First-principles data

amorphous MgSiO3, reaction Mg-O + HCl → Mg-Cl + H-O of one molecule with one Mg-O bond, at one 2.35 Å bond picked as typical, with the attacked Mg bonded to 6 O, and the leaving O to 1 Si and 3 Mg at angles of 79°, 113° and 126° to the bond
functional: rev-vdW-DF2 on r2SCAN+rVV10 geometries
remark: the same calculation in r2SCAN+rVV10 missed its lab check on reaction energies; a learned potential made the glass; other bonds change too; the search is unsure in glasses with a metal; the molecule splits at another bond first
reaction energy (from the free gas and the empty glass, negative if favourable): 1.08 eV

AlH(CH3)2I* → AlH(CH3)2* + I*, Al/Cu-terminated θ-CuAl2(101)
functional: r2SCAN+rVV10//rev-vdW-DF2
remark: this method puts whole depositions too far uphill; a bond is so stretched that an adsorbate may be little more than its pieces
reaction energy (each species adsorbed separately): 0.02 eV

hydroxylated α-quartz SiO2(0001) (9.7 geminal silanols/nm²), etch step (*O)SiF3 + CH3F(g) → *OCH3 + SiF4(g) (CH3F breaking the last Si-O back bond; once the site has reacted with 1 HF), 1.44 nm² surface cell
functional: HSE06-D3(BJ)//r2SCAN+rVV10 with a ωB97M-V cluster correction
remark: not checked against measurements; other bonds change too
reaction energy (from the separated reactants to the separated products): 0.39 eV
reaction energy (from the separated reactants to the adsorbed products, before desorption): 0.14 eV

chlorinated α-Al2O3(0001) (5.1 nm⁻² terminal Cl, 5.1 nm⁻² bridging OH), reaction O-H* + BCl3 → O-BCl2* + HCl (first ligand exchange), 1.37 nm² supercell
functional: rev-vdW-DF2//r2SCAN+rVV10
remark: not checked against measurements; other bonds change too
reaction energy (from the separated reactants to the separated products): 0.90 eV
reaction energy (from the separated reactants to the adsorbed products, before desorption): 0.76 eV
desorption energy of the gaseous product: 0.14 eV

a-Ta3N5, reaction Ta-N + NH3 → Ta-NH2 + H-N of one molecule with one Ta-N bond, lowest obtained in a survey of bonds of the same type
functional: PBE0-D3(BJ) on r2SCAN+rVV10 geometries
remark: the same calculation in r2SCAN+rVV10 missed its lab check on reaction energies; a learned potential made the glass; the search is unsure in glasses with a metal; the attacked bond doesn't fully break
reaction energy (from the free gas and the empty glass, negative if favourable): -0.94 eV

the reaction Ni(dmap)* → Ni(CH3N(CH3)CH2C(CH3)O)* + H* on Al-terminated Ni2Al3(10-11), dmap: 1-dimethylamino-2-propoxide
functional: RPBE//rev-vdW-DF2
remark: this method puts whole depositions too far uphill
reaction energy (each species adsorbed separately): 0.55 eV

CO* → C* + O* on mixed Ni/Si-terminated NiSi(111) with 8.6 CO/nm² preadsorbed, surface cell area 1.16 nm²
functional: rev-vdW-DF2
remark: not checked against measurements; the layer rearranges into a higher form than its reference, and a lower one may exist; the surface itself rearranges
reaction energy (each species adsorbed separately): -1.26 eV

reaction Rh(EtCp)(chd)* → Rh(cyclo[C(CHCH3)CHCHCHCH])(chd)* + H* on Rh(100), chd: 1,3-cyclohexadiene
functional: RPBE//rev-vdW-DF2
remark: this method puts whole depositions too far uphill; a bond is so stretched that an adsorbate may be little more than its pieces; an adsorbate's ring lies on the surface, and has nearly left its metal
reaction energy (each species adsorbed separately): -1.83 eV

formation of NH2* and H* from NH3* on the Al/Co-terminated CoAl(110) slab with AlCl preadsorbed at a surface density of 6.6 nm⁻², surface cell area 0.91 nm²
functional: optB88-vdW//rev-vdW-DF2
remark: not checked against measurements
reaction energy (each species adsorbed separately): -0.15 eV

Ge(001)-(2×1):H surface, apart from the reacting sites, reaction GeH2* → Ge* + H2(g) (elimination from an adsorbed fragment; the group's H leaves with one of its own H atoms) bridging the two atoms of one dimer (Ge and Ge), 2.56 nm² surface cell
functional: rev-vdW-DF2//r2SCAN+rVV10
remark: not checked against measurements; the surface rearranged as it relaxed
reaction energy (to the separated products): 0.32 eV
reaction energy (to the adsorbed products, before desorption): 0.29 eV
desorption energy of the gaseous product: 0.04 eV

CH3Cl* → CH3* + Cl* on D0₂₃-ZrAl3(110), Al-terminated
functional: optB88-vdW//rev-vdW-DF2
remark: not checked against measurements
reaction energy (each species adsorbed separately): -2.09 eV

fluorinated monoclinic ZrO2(-111), with 18.0 F per nm², ligand transfer F* + TiCl4 → Cl* + TiFCl3, which hands Cl to a top Zr atom (originally bonded to 5 F and 3 O; already with 1 Cl in place of as many F), 1.33 nm² cell
functional: r2SCAN+rVV10
remark: not checked against measurements; the ligand ends on another atom; the starting surface has a lower form; the surface is metastable, as it has a lower form
reaction energy (from the separated reactants to the separated products): 0.10 eV
desorption energy of the gaseous product: 0.41 eV